First-principles data

Q: What does transition-state theory on r²SCAN+rVV10 give for (dimethylamino)trimethylsilane adsorbed on OH-terminated α-cristobalite SiO2(101) (single silanols, 4.9 OH/nm²) (at a gas pressure of 10 Pa, in a 1.63 nm² simulation cell) (remark: not checked against measurements)?
A: The log10 of the fractional coverage of physisorbed or chemisorbed intact molecules in equilibrium with the gas at 250 °C, not counting reactions is -4.8.

Q: What does optB88-vdW//rev-vdW-DF2 give for CH2C(C)CH(a) → CH2CCH(a) + C(a) on the ruthenium (10-11) surface (remark: not checked against measurements)?
A: The reaction energy with each species adsorbed separately is -0.69 eV.

Q: What does PBEsol on HSE06 geometries give for Mn on Ga's site in InGaZnO4 in P2/m (Ga and Zn ordered in rows, charge +1, spin 3/2, about Cs symmetry, nucleus: In with 6 O at 2.13 to 2.26 Å, 3.62 Å from the atom with the most spin, mean of 2 alike) (remark: the sign means little, as η is near 1)?
A: The ¹¹⁵In nuclear quadrupole coupling constant is -155 MHz.

Task: estimate the transition-state theory on r²SCAN+rVV10 result for the reaction MoO2Cl2 → MoO2Cl* + Cl* at a full inhibitor layer of butylphosphonic acid (bound by BuPO3H2 + OH* → PC4H10O3* + H2O; 3.3 per nm²) on amorphous HfO2 with 6.7 OH per nm² (1.19 nm² cell, gas at 10 Pa) (remark: not checked against measurements; an unconfirmed saddle; one patch of a glass that a learned potential made; the product can fall back, so it assumes a further step that takes 1 s; with estimated vibrations).
Answer: log10 of the net rate per site in s⁻¹ at 250 °C, for this reaction in the absence of competing ones -6.2, log10 of the net rate per site in s⁻¹ at 400 °C, for this reaction in the absence of competing ones -7.9 and log10 of the net rate per site in s⁻¹ at 550 °C, for this reaction in the absence of competing ones -8.9

Q: What does rev-vdW-DF2//r²SCAN+rVV10 give for a full inhibitor layer of trimethoxy(propyl)silane (bound by Si(nPr)(OMe)3 + H* → SiC5H13O2* + CH4O) on beta-Si3N4 (0001) with 6.0 OH and 6.0 NH groups per nm² (supercell area 1.50 nm², surface density 2.0 molecules per nm²) (remark: r2SCAN+rVV10 missed its lab check on layers' densities and losses; the slab has a lower form; this layer may not form)?
A: The mean energy of reaction per molecule is -0.70 eV and the reaction energy for reinstating the most weakly bound molecule in the layer is -0.90 eV.

Q: What does PBEsol ΔSCF on r²SCAN+rVV10 geometries give for a surface Ti atom (bonded to 8 Si, and to N of the adsorbate; 0.1 Å above the adsorbate-free surface's top heavy atom; one of 2 alike) beside reacted SiH2(NHtBu)2 (split into C8H21N2Si (on Si and Ti) and H (on Si)) on clean (001)-oriented C54 TiSi2 surface (areal coverage of 0.64 per square nanometer) (remark: its lab check passed, but had no case like this; the thin slab distorts; the surface is metastable, as it has a lower form; its calibration, in a metal, may not carry over; other products may be lower)?
A: The Ti 2p3/2 core-electron binding energy (CEBE) from EF on a scale anchored to one measured line is 454.04 eV.

Q: What does r²SCAN + Boltzmann transport with a constant mean free path give for Y5S7 in C2/m (r2SCAN structure, axes b < c < a) (remark: not checked against measurements)?
A: The orbital contribution to the transverse MR ratio (3-axis avg., B·λ = 100 T·nm) is 0.86 %, the orbital contribution to the transverse MR ratio (3-axis avg., B·λ = 1000 T·nm) is 45 %, the relative resistivity change from orbital motion in a longitudinal magnetic field, averaged over three axes at Bℓ = 100 T nm is 0.18 % and the relative resistivity change from orbital motion in a longitudinal magnetic field, averaged over three axes at Bℓ = 1000 T nm is 7.5 %.

Task: estimate the PBEsol on rescaled r²SCAN geometries result for the substitutional-interstitial Mo-C pair (Mo on the Cu site) in Cu in Fm-3m, No. 225 (supercell, N_sites = 108) (remark: not checked against measurements; only an order of magnitude, with no vibrational entropy).
Answer: base-10 logarithm of the mass-action constant for pair formation at 100 °C (dilute solution, concentrations per host atom) 17.4 and base-10 logarithm of the mass-action constant for pair formation at 400 °C (dilute solution, concentrations per host atom) 10.0

Task: estimate the scalar-relativistic LDA result for an isolated pair of neutral Li and Hg atoms (lowest electronic state found, relative to the separate atoms) (remark: not checked against measurements).
Answer: energy relative to the separated atoms at R = 2.6 Å -0.314 eV

Task: estimate the transition-state theory on rev-vdW-DF2//r²SCAN+rVV10 result for the etch step F2(g) → F (on a further Si and a further Si) + F (on the site's own Si), with the surface's Si-Si parted (the first reaction of F2 near the Si-Si back bond of (*Si)2SiF2; once the site has reacted with 1 F2) on Si(100) 2×1 with both atoms of every dimer bearing one F (1.18 nm² supercell) (remark: r2SCAN+rVV10 missed its lab check on barriers; another bond may react more easily; the saddle may be that of another motion).
Answer: lg(r/s⁻¹) per free surface site at 25 °C, starting from the gas at a pressure of 1 Torr 3.4, lg(r/s⁻¹) per free surface site at 250 °C, starting from the gas at a pressure of 1 Torr 3.3, lg(r/s⁻¹) per free surface site at 600 °C, starting from the gas at a pressure of 1 Torr 3.4 and log10 of the rate coefficient in s⁻¹ for crossing the activation barrier from the adsorbed state, 25 °C 11.4

Q: What does r²SCAN+rVV10//rev-vdW-DF2 give for MoBr* on Si-terminated t-MoSi2(112) (remark: the same calculation in rev-vdW-DF2 missed its lab check)?
A: The formation energy E_f with respect to solid molybdenum and gaseous HBr and H2 is -1.74 eV.

Q: What does harmonic transition-state theory on r²SCAN+rVV10//rev-vdW-DF2 give for the reaction CCC* → C2* + C* on Al/Sc-terminated Al3Sc(111) (remark: the same calculation in rev-vdW-DF2 missed its lab check on barriers; an adsorbed atom has sunk below the surface; the surface itself rearranges)?
A: The log10 of the backward rate constant in site⁻¹ s⁻¹ at 300 °C and unit coverages is -0.4.

Task: estimate the optB88-vdW//r²SCAN+rVV10 result for HfCl4 adsorbed on a full inhibitor layer of trimethoxy(propyl)silane (bound by Si(nPr)(OMe)3 + H* → SiC5H13O2* + CH4O; 1.6 per nm²), less one molecule per cell, on amorphous Ta2O5 with 4.7 OH/nm² (surface cell area 1.27 nm²) (remark: not checked against measurements; one patch of a glass that a learned potential made; the slab has a lower form).
Answer: ΔE_ads for the molecularly adsorbed state (negative = stable) -1.75 eV

Q: What does rev-vdW-DF2 give for CH2C(O)CHC(CH)O on Rh(111) with 4.0 preadsorbed N atoms per nm² (supercell area of 1.01 nm²)?
A: The minimum adsorbate–surface C–Rh distance is 2.02 Å, the minimum adsorbate–surface O–Rh distance is 2.04 Å, the longest intra-adsorbate C-C bond length is 1.51 Å and the maximum C-O bond length within the adsorbate is 1.31 Å.

Q: What does r2SCAN meta-GGA give for substitutional Rh on the Ga site (Rh_Ga) in wurtzite GaN in P63mc, No. 186 (charge state +2)?
A: The Rh displacement from the ideal lattice site is 0.05 Å.

Q: What does ωB97M-V//ωB97X-D3(BJ) give for gaseous NH2 (name: amino radical)?
A: The adiabatic IE is 11.11 eV.

Task: estimate the rev-vdW-DF2 result for gaseous In(iPr-guan)3 (from the crystal with space group P-1, 2 formula units per primitive cell).
Answer: dipole moment 0.03 D, harmonic frequency of the softest vibrational mode 36 cm^-1 and mean In–N bond distance 2.292 Å

Q: What does rev-vdW-DF2 give for the H-elimination step cyclo[CCCHCHCHCH]* → cyclo[CCCCHCHCH]* + H* on an Ir(211) slab (remark: this method missed its lab check)?
A: The reaction barrier measured from the adsorbed reactant is 1.07 eV.

Q: What does r²SCAN+rVV10 give for P42/nmc-phase ZrO2 with 12.5% V cation substitution compensated by vacancies on 3.12% of the cation sites (0 GPa, Zr27V4O64 quasirandom supercell, single configuration) (remark: not checked against measurements; the tetragonal cell is distorted, and is tetragonal only on average)?
A: The Hill average of the bulk modulus, KH is 176 GPa and the Hill-averaged shear modulus is 52 GPa.

Task: estimate the transition-state theory on rev-vdW-DF2//r²SCAN+rVV10 result for the reaction SiMe3Cl → C3H8ClSi* + H* (by C-H scission; SiMe3Cl = chlorotrimethylsilane) on bare Mo(110) slab (at a gas pressure of 10 Pa, in a 1.12 nm² simulation cell) (remark: this method missed its lab check on sticking probabilities; assumes that the H is carried off; with estimated vibrations).
Answer: log10 of the net rate per site in s⁻¹ at 150 °C, for this reaction in the absence of competing ones 2.6, log10 of the net rate per site in s⁻¹ at 250 °C, for this reaction in the absence of competing ones 2.2, log10 of the net rate per site in s⁻¹ at 350 °C, for this reaction in the absence of competing ones 2.0 and log10 of the net rate per site in s⁻¹ at 450 °C, for this reaction in the absence of competing ones 1.8